Au1 Ca1 La1 Se3 (Cmcm, #63) / r2SCAN+rVV10 / VB1–VB2 splitting: 0.02 eV
Mn3 S8 Te1 (R-3m, #166) / r2SCAN+rVV10 / modulus of elasticity in shear: 21.8 GPa / elastic modulus: 55.0 GPa / Poisson's ratio ν: 0.26 / density: 3.81 g/cm^3 / bulk modulus: 30.6 GPa / elastic anisotropy index Aᵁ: 5.8
Nd1 O9 Ta3 (P2<sub>1</sub>/m, #11) / DFT-r2SCAN / n(Nd 5d) per atom summed over filled states: 1.1 / neodymium 5d band centre (filled states only, valence band top at zero): -2.77 eV / n(Ta 5d) per atom summed over filled states: 2.3 / tantalum 5d band centre (filled states only, valence band top at zero): -3.51 eV / n(O 2p) per atom summed over filled states: 4.9 / oxygen 2p band centre (filled states only, valence band top at zero): -2.14 eV
CaMn2I6 (P-31m) / r2SCAN+U+rVV10 shifted to the HSE06 gap / RI (long-wavelength limit): 2.08 / high-frequency dielectric constant: 4.34 / n(589 nm): 2.16 / long-wavelength birefringence: 0.039 / optical birefringence at 589 nm: 0.047 / Abbe coefficient: 20
Ga3 Ge2 Ir1 La3 (P-62m, #189) / DFT-r2SCAN / ρλ along the worst axis: 48.7 ×10⁻¹⁶ Ω m²
Br6 Mg1 Mn1 (P-31m, #162) / r2SCAN+U+rVV10 shifted to the HSE06 gap / calculated onset–gap separation (E<sub>onset</sub> − E<sub>gap</sub>): 0.29 eV / E<sub>onset</sub> (direct absorption, α = 10/μm): 1.49 eV / direct optical absorption coefficient α at λ = 589 nm: 32 per μm / ideal PCE at 0.5 μm absorber thickness (direct transitions only): 24.5 %
K3 Pu3 Se8 Sn1 (R-3m, #166) / r2SCAN+rVV10 / magnetization: 0.36 T / spin polarization at E<sub>F</sub>: 85 %
Br1 Ca1 S2 Sb1 (C2/m, #12) / DFT-HSE06 / calculated electronic band gap: 2.28 eV